At the r2SCAN and HSE06 level, MnSc2S4 (manganese scandium sulfide) (No. 12) shows a highest polar LO phonon frequency of 415 cm-1.

At the r2SCAN+U and HSE06 level, AgFeP2O7 (No. 14) shows a highest polar LO phonon frequency of 1245 cm-1.

At the PBEsol+U level, Eu2MnSi2O7 (No. 113) shows a highest polar LO phonon frequency of 1036 cm-1.

At the r2SCAN+U and HSE06 level, La3MoO7 (lanthanum molybdenum oxide) (No. 19) shows a highest polar LO phonon frequency of 783 cm-1.

At the r2SCAN level, SrAg2S2 (strontium silver sulfide) (No. 164) shows a highest polar LO phonon frequency of 256 cm-1.

At the r2SCAN level, ZnBeO2 (zinc beryllium oxide) (No. 122) shows a highest polar LO phonon frequency of 903 cm-1.

At the r2SCAN+U and HSE06 level, MgFeSi2O6 (C2/c) shows a highest polar LO phonon frequency of 1138 cm-1.

According to r2SCAN, AgAlSeS (I212121) has a highest polar LO phonon frequency of 468 cm-1.

At the r2SCAN+U and HSE06 level, ZnMnSnF6 (P-31c) shows a highest polar LO phonon frequency of 451 cm-1.

According to r2SCAN, orthorhombic La2TiO5 has a highest polar LO phonon frequency of 849 cm-1.

According to PBEsol+U, BaV3O8 (barium vanadium oxide) (No. 11) has a highest polar LO phonon frequency of 1038 cm-1.

According to r2SCAN, Zr2RuPdSb2 (zirconium ruthenium palladium antimonide) (No. 122) has a highest polar LO phonon frequency of 251 cm-1.

At the r2SCAN+rVV10 and HSE06 level, Fe(H2PO2)3 (No. 148) shows a highest polar LO phonon frequency of 2508 cm-1.

At the r2SCAN level, Hf2Pd2GaSb (hafnium palladium gallium antimonide) (No. 122) shows a highest polar LO phonon frequency of 214 cm-1.

At the r2SCAN+rVV10 and HSE06 level, Mg4MnTe5 (magnesium manganese telluride) (No. 82) shows a highest polar LO phonon frequency of 286 cm-1.

At the r2SCAN and HSE06 level, BaAg2CuV2O8 (No. 2) shows a highest polar LO phonon frequency of 926 cm-1.

According to r2SCAN+U and HSE06, Ba3Nb2VO9 (barium niobium vanadium oxide) (No. 164) has a highest polar LO phonon frequency of 755 cm-1.

According to r2SCAN, spinel CdIn2O4 (No. 227) has a highest polar LO phonon frequency of 564 cm-1.

At the r2SCAN level, CdBeO2 (cadmium beryllium oxide) (No. 33) shows a highest polar LO phonon frequency of 863 cm-1.

At the r2SCAN level, LiZn(SO4)F (Pnma) shows a highest polar LO phonon frequency of 1248 cm-1.

At the r2SCAN level, Al(SO4)F (No. 15) shows a highest polar LO phonon frequency of 1305 cm-1.

At the r2SCAN and r2SCAN+rVV10 level, Ba2HfSe3S (No. 71) shows a highest polar LO phonon frequency of 411 cm-1.

According to r2SCAN, Ca3(SeO4)(TeO3)2 (P21) has a highest polar LO phonon frequency of 903 cm-1.

According to r2SCAN and r2SCAN+rVV10, Ba3Sn2P4 (P21/c) has a highest polar LO phonon frequency of 336 cm-1.

According to r2SCAN+U and HSE06, Co2FeGeO6 (R3) has a highest polar LO phonon frequency of 715 cm-1.

According to r2SCAN, YSbO4 (No. 15) has a highest polar LO phonon frequency of 765 cm-1.

According to r2SCAN+rVV10 and HSE06, Rb2Mn3Se4 (rubidium manganese selenide) (No. 72) has a highest polar LO phonon frequency of 262 cm-1.

At the r2SCAN level, YOF (No. 62) shows a highest polar LO phonon frequency of 635 cm-1.

At the r2SCAN level, Ag3SI (R3) shows a highest polar LO phonon frequency of 262 cm-1.

According to r2SCAN, La3ScS6 (lanthanum scandium sulfide) (No. 58) has a highest polar LO phonon frequency of 396 cm-1.

At the r2SCAN level, Ba3SrBiO6 (R-3) shows a highest polar LO phonon frequency of 497 cm-1.

According to r2SCAN and r2SCAN+rVV10, Pb2HgO2Cl2 (No. 12) has a highest polar LO phonon frequency of 604 cm-1.